| crystal | space group | case | theory | remark | result |
|---|---|---|---|---|---|
| Ti3IrO | Cmcm | - | r2SCAN meta-GGA | - | a 2.991 Å; b-axis length 10.85 Å; cell length c 8.277 Å; density ρ 8.703 g/cm³; mean nearest-neighbor separation 2.208 Å; minimum nearest-neighbour distance 2.108 Å |
| Hf2CuGe | P2_1/m | - | DFT (PBEsol) | - | a 5.308 Å; b-axis length 3.738 Å; cell length c 7.434 Å; density ρ 11.84 g/cm³; mean nearest-neighbor separation 2.557 Å; β angle of the conventional unit cell 110.3 ° |
| Hf6FeSe2 | P31m | I(Se), 1 in 6 | r2SCAN meta-GGA | - | DOS within ~0.4 eV of E_F 0.622 states/eV per atom |
| SrRu2BGe2 | P4/mmm | C(i)^0, 24-atom cell | TASK | - | DOS within ~0.4 eV of E_F 0.226 states/eV per atom |
| Zr5NbB5 | C2/m | - | r2SCAN meta-GGA | - | mean B–neighbor distance (6 nearest neighbors) 2.409 Å |
| stannite Cu2CdSiTe4 | I-42m | Bi substituting for Cd, 1 in 4 | HSE06 hybrid DFT | doubtful | total spin magnetic moment of the cell 0.000 μ_B; maximum site-projected spin moment 0.000 μ_B |
| Zr5RuFe4 | P4/mmm | (101) face, 12.4 Å film | r2SCAN meta-GGA | doubtful | surface formation energy 2.18 J m-2 |
| Hf2TiNi4Ge4 | Immm | V(Ge)^0 (9-fold site), 33-atom cell | HSE06 hybrid DFT | - | DOS within ~0.4 eV of E_F 0.263 states/eV per atom |